Simulation summary

Zr5ScC3 (Cm) by PET-OMat-S (machine-learned potential) → isotropic aggregate V_S 2.911 km s⁻¹, θ_D^el 374.6 K
orthorhombic Ag-Cu-Ni compound Ag₈CuNi (Cmmm, no. 65) by MACE-MPA-0 (machine-learned potential) → isotropic aggregate V_S 1.727 km s⁻¹, θ_D^el 226.2 K
SnPbGe2Si8 (P1) by PET-OMat-S (machine-learned potential) → isotropic aggregate V_S 3.223 km s⁻¹, θ_D^el 371.9 K
monoclinic rubidium aluminum gallium oxide Rb₃AlGa₂O₆ (C2/m, no. 12) by PBEsol → isotropic aggregate V_S 3.314 km s⁻¹, θ_D^el 471.3 K
Ir2Cu2Ni (C2/m) by PBEsol (remark: doubtful: it relaxed to a cell whose proportions differ from the given one's by over 8%) → isotropic aggregate V_S 2.801 km s⁻¹, θ_D^el 400.7 K
orthorhombic lanthanum manganese cobalt silicide La₂MnCoSi₆ (Amm2, no. 38) by MACE-MPA-0 (machine-learned potential) → isotropic aggregate V_S 3.266 km s⁻¹, θ_D^el 418.9 K
orthorhombic BiTi₄Hf₄AsSb₂ (Amm2, no. 38) by PBEsol → isotropic aggregate V_S 2.075 km s⁻¹, θ_D^el 259.1 K
trigonal indium gallium aluminum phosphide In₂GaAl₃P₆ (P31m, no. 157) by PBEsol → isotropic aggregate V_S 3.362 km s⁻¹, θ_D^el 398.7 K
rhombohedral cesium rhenium chloride CsReCl₆ (R-3, no. 148) by PBEsol → isotropic aggregate V_S 1.086 km s⁻¹, θ_D^el 119.6 K
monoclinic Pd₂Sr₂SbAs (C2/m, no. 12) by PET-OMAD-S (machine-learned potential) → isotropic aggregate V_S 1.835 km s⁻¹, θ_D^el 210.3 K
tetragonal silver scandium indium sulfide Ag₂ScInS₄ (I-4, no. 82) by PET-MAD-S 1.6 (machine-learned potential) → isotropic aggregate V_S 1.486 km s⁻¹, θ_D^el 173.1 K
WAuSe4 (P2/m) by PBEsol → isotropic aggregate V_S 1.655 km s⁻¹, θ_D^el 193.2 K
tetragonal Mg₂Rb₂H₄ClF (I4/mmm, no. 139) by HSE06 → isotropic aggregate V_S 3.049 km s⁻¹, θ_D^el 397.6 K
orthorhombic Nb-Mo-W compound Nb₆MoW₃ (Amm2, no. 38) by PET-OMAD-S (machine-learned potential) → isotropic aggregate V_S 2.140 km s⁻¹, θ_D^el 281.1 K
Ga4PAs2Sb (I-4) by PBEsol → isotropic aggregate V_S 2.831 km s⁻¹, θ_D^el 327.2 K
orthorhombic magnesium scandium tungsten oxide MgScWO₄ (Imma, no. 74) by PBEsol → isotropic aggregate V_S 2.865 km s⁻¹, θ_D^el 428.7 K
monoclinic Ca₆SeSTe₄ (C2/m, no. 12) by PBEsol → isotropic aggregate V_S 2.619 km s⁻¹, θ_D^el 282.8 K
BaO3 (Aea2) by PBEsol → isotropic aggregate V_S 1.942 km s⁻¹, θ_D^el 256.1 K
BaSr2CdTe4 (P2/m) by PBEsol → isotropic aggregate V_S 1.700 km s⁻¹, θ_D^el 172.1 K
ZnCd3In2P2N8 (P1) by PBEsol → isotropic aggregate V_S 3.150 km s⁻¹, θ_D^el 449.0 K
orthorhombic cesium rubidium potassium hydride Cs₂RbKH₄ (Cmmm, no. 65) by HSE06 → isotropic aggregate V_S 1.691 km s⁻¹, θ_D^el 180.3 K
orthorhombic ZnHg₂CdTeS₃ (Amm2, no. 38) by PBEsol → isotropic aggregate V_S 1.659 km s⁻¹, θ_D^el 188.5 K
orthorhombic Y-Pt-Au compound Y₂Pt₂Au (Immm, no. 71) by PBEsol → isotropic aggregate V_S 1.702 km s⁻¹, θ_D^el 208.1 K
monoclinic Sn₃Ge₃S₃TeSe₂ (Cm, no. 8) by PBEsol → isotropic aggregate V_S 2.207 km s⁻¹, θ_D^el 254.3 K
rhombohedral In₃LuC₆N₁₂ (R3, no. 146) by PET-MAD-S 1.6 (machine-learned potential) → isotropic aggregate V_S 2.657 km s⁻¹, θ_D^el 365.3 K
triclinic Zn₂Ag₄Si₂Se₃S₅ (P1, no. 1) by PBEsol → isotropic aggregate V_S 2.041 km s⁻¹, θ_D^el 246.4 K
monoclinic magnesium cadmium selenide MgCdSe₂ (Cm, no. 8) by PBEsol → isotropic aggregate V_S 1.794 km s⁻¹, θ_D^el 200.1 K
tetragonal Al-Cu-Ir compound Al₈Cu₃Ir (P422, no. 89) by PBEsol → isotropic aggregate V_S 2.868 km s⁻¹, θ_D^el 390.0 K
Y2Ag2SeS3 (Cm) by PET-OMAD-S (machine-learned potential) → isotropic aggregate V_S 2.055 km s⁻¹, θ_D^el 240.6 K
Cd2SrWO6 (C2/m) by PBEsol → isotropic aggregate V_S 2.263 km s⁻¹, θ_D^el 317.1 K
monoclinic Zr₂Cu₄Se₅S (Cm, no. 8) by PBEsol → isotropic aggregate V_S 2.046 km s⁻¹, θ_D^el 252.2 K
orthorhombic V-W-Rh-Ni compound VWRhNi (Pmmm, no. 47) by HSE06 → isotropic aggregate V_S 3.181 km s⁻¹, θ_D^el 449.7 K